Simulation summary

r²SCAN ΔSCF gives a substitutional Ag impurity at the Sn site (AgSn) in rutile SnO2 (space group P42/mnm, #136) (charge +1, atom: Sn with 6 O at 2.05 to 2.08 Å, 3.2 Å from the defect) (remark: such values missed their lab check, which had only other elements) a core-level Sn 3d binding-energy shift (relative to the perfect crystal) of 0.27 eV, an initial-state part of the Sn 3d shift (relative to the perfect crystal) of 0.35 eV and a final-state (screening) part of the Sn 3d shift (relative to the perfect crystal) of -0.08 eV. PBEsol ΔSCF on r²SCAN geometries predicts that the vacancy-vacancy pair (VSn–VO) in alpha-SnO (space group P4/nmm, #129) (charge 0, atom: Sn with 4 O at 2.13 to 2.47 Å, 4.3 Å from the defect) (remark: such values missed their lab check, which had only other elements) has a core-level Sn 3d binding-energy shift (relative to the perfect crystal) of 0.11 eV. r²SCAN ΔSCF gives the Sn-Si pair (SnZn–SiZn) in ZnO (charge +2, atom: Sn with 4 O at 2.10 to 2.58 Å, part of the defect) (remark: such values missed their lab check, which had only other elements) a core-level Sn 3d binding-energy shift (relative to Sn on Zn's site at charge +2) of -1.49 eV, an initial-state part of the Sn 3d shift (relative to Sn on Zn's site at charge +2) of -1.17 eV and a final-state (screening) part of the Sn 3d shift (relative to Sn on Zn's site at charge +2) of -0.32 eV. HSE06 ΔSCF on r²SCAN geometries gives Sn on Ga's site next to a vacancy of Ga in β-Ga2O3 (space group C2/m) (charge -2, on the Ga site with 4 O at 1.84 to 1.87 Å, atom: Sn with 6 O at 2.01 to 2.06 Å, part of the defect) (remark: such values missed their lab check, which had only other elements) a core-level Sn 3d binding-energy shift (relative to Sn on Ga's site at charge +1) of -1.72 eV. HSE06 ΔSCF on r²SCAN geometries predicts that Sn on Ge's site next to interstitial H in zinc-blende SiGe (space group F-43m) (an ordered alloy, charge -1, atom: Sn with 4 Si at 2.56 to 2.72 Å, part of the defect) (remark: such values missed their lab check, which had only other elements; the reference defect: metastable, as the same atoms form a lower defect; one k-point can split like atoms by about 0.3 eV) has a core-level Sn 3d binding-energy shift (relative to Sn on Ge's site at charge 0) of -0.72 eV. PBEsol ΔSCF on r²SCAN geometries predicts that the Sn-N pair (SnGe–NGe) in Ge (at the measured lattice, charge -1, atom: Sn with 1 N at 2.14 Å and 3 Ge at 2.66 Å, part of the defect) (remark: such values missed their lab check, which had only other elements; one k-point can split like atoms by about 0.3 eV; less sure, as charge may have moved towards the hole) has a core-level Sn 3d binding-energy shift (relative to Sn on Ge's site at charge 0) of 0.10 eV. r²SCAN ΔSCF gives F on O's site next to Sn on Si's site in α-quartz SiO2 (space group P3221) (charge +1, atom: Sn with 4 O at 1.88 to 2.24 Å, part of the defect) (remark: such values missed their lab check, which had only other elements) a core-level Sn 3d binding-energy shift (relative to Sn on Si's site at charge 0) of 1.63 eV, an initial-state part of the Sn 3d shift (relative to Sn on Si's site at charge 0) of 1.78 eV and a final-state (screening) part of the Sn 3d shift (relative to Sn on Si's site at charge 0) of -0.15 eV. PBEsol ΔSCF on r²SCAN geometries gives the Sn-As pair (SnSi–AsSi) in Si (charge +1, atom: Sn with 3 Si at 2.53 Å and 1 As at 2.61 Å, part of the defect) (remark: such values missed their lab check, which had only other elements; one k-point can split like atoms by about 0.3 eV) a core-level Sn 3d binding-energy shift (relative to Sn on Si's site at charge 0) of 0.63 eV.